r2SCAN predicts that Ti7Te (space group Fm-3m) has a density of states N(E) averaged over approximately EF ± 0.2 eV of 1.307 states/eV per atom, a Voigt–Reuss–Hill shear modulus of 40.34 GPa, a VRH Young's modulus of 108.6 GPa, a C11 of 132.3 GPa, a C12 of 109.7 GPa and a C44 of 87.45 GPa. MACE-MPA-0 (machine-learned potential) predicts that LiBa4Bi3O12 (space group No. 229) (+1% [111] uniaxial strain) has a volume per atom of 16.1 A^3/atom. HSE06 predicts that NdBiSbO4Br (space group No. 139) (lattice parameters set to NdBiSbO4I values) has a net magnetization of 0.38 μ_B/atom. HSE06+D3(BJ) gives Pd3Ta2S8 (space group P-3m1) (remark: doubtful) a directional harmonic mean hole mass ⟨1/mh*⟩⁻¹ of 1.723 m₀. r2SCAN gives La2CoNiCu2Si4 (space group No. 99) ((110) plane strained biaxially by +1.5%) a length of lattice vector a of 4.121 Å, a unit cell dimension c of 9.853 Å, a volumetric mass density of 6.304 g/cm3, a mean nearest-neighbour distance of 2.532 Å, a d_min(Cu–first shell) of 2.458 Å and a first-shell Cu bond distance (max.) of 2.487 Å. HSE06 predicts that Ta3Nb7 (space group C2/m) has a computed electronic band gap of 0.00 eV. r²SCAN+D3(BJ)-ATM gives V2W3O12 (space group No. 60) a largest local magnetic moment (spin contribution) of 1.558 μB. PBEsol predicts that CaRhCoP2 (space group I-4m2) (at 4 GPa) has a density of states N(E) averaged over approximately EF ± 0.2 eV of 0.631 states/eV per atom, a spin polarisation near the Fermi level of 7.17 % and a largest local magnetic moment (spin contribution) of 0.312 μB.